First-principles data

At the r2SCAN meta-GGA level, monoclinic Ti2Cr2C3 (space group C2/m) shows a second-order elastic constant C11 of 357 GPa, a second-order elastic constant C12 of 109 GPa, a second-order elastic constant C13 of 136 GPa, a second-order elastic constant C22 of 421 GPa, a second-order elastic constant C23 of 59.0 GPa and a second-order elastic constant C33 of 391 GPa.